First-principles data

At the PBE level, strontium subnitride in R-3m, #166 (constrained to the Ba2N lattice) shows a density of states N(E) averaged over approximately E_F ± 0.2 eV of 0.310 states/eV per atom and an avg. Fermi velocity v_F of 5.036 10⁵ m/s. At the PBE level, a two-dimensional crystal of molybdenum ditelluride (isotropic in-plane strain of +3%) (remark: doubtful) shows a density of states N(E) averaged over approximately E_F ± 0.2 eV of 0.247 states/eV per atom. According to rSCAN, SbVSe4 in P-6m2 (+2% biaxial strain in the (0001) plane) has a density of states N(E) averaged over approximately E_F ± 0.2 eV of 0.442 states/eV per atom, a spin polarization ratio near the Fermi energy of 19.44 % and a maximum site-projected spin moment of 1.259 μ_B. At the AM05 level, Nb2TiZrN4 in C2/m, #12 ([100] axis strained uniaxially by +2%) shows a density of states N(E) averaged over approximately E_F ± 0.2 eV of 0.360 states/eV per atom. According to LDA, vanadyl molybdate in I4mm, #107 has a density of states N(E) averaged over approximately E_F ± 0.2 eV of 0.293 states/eV per atom. According to r2SCAN, MoTiS3 in P2_1/m, #11 ((001) plane strained biaxially by -1.5%) has a density of states N(E) averaged over approximately E_F ± 0.2 eV of 0.344 states/eV per atom, a ΔE vs. the undeformed cell of 5.012 meV/atom and a mean in-plane stress (negative in compression) of -3.003 GPa. According to AM05, molybdenum phosphide in P-6m2, #187 has a density of states N(E) averaged over approximately E_F ± 0.2 eV of 0.376 states/eV per atom and an avg. Fermi velocity v_F of 6.427 10⁵ m/s. At the RPBE level, Nb2CoCuSn2 in P3m1 (+4.5% uniaxial strain along [1-100]) shows a density of states N(E) averaged over approximately E_F ± 0.2 eV of 0.812 states/eV per atom. At the PBEsol level, Co3Mn in P4/mmm, #123 ((001) plane strained biaxially by -2%) (remark: doubtful) shows a density of states N(E) averaged over approximately E_F ± 0.2 eV of 1.106 states/eV per atom. At the r2SCAN level, TaMoS2Se2 in P3m1, #156 shows a density of states N(E) averaged over approximately E_F ± 0.2 eV of 0.412 states/eV per atom. At the PBE level, ordered TaAs0.5P0.5 in Imm2, #44 ([010] axis strained uniaxially by +1%) shows a density of states N(E) averaged over approximately E_F ± 0.2 eV of 0.141 states/eV per atom, a ΔE vs. the undeformed cell of 0.995 meV/atom and a tension-positive uniaxial stress of 2.006 GPa. According to rSCAN, HfTaGe2 in P4/mmm has a density of states N(E) averaged over approximately E_F ± 0.2 eV of 0.478 states/eV per atom and an avg. Fermi velocity v_F of 5.319 10⁵ m/s.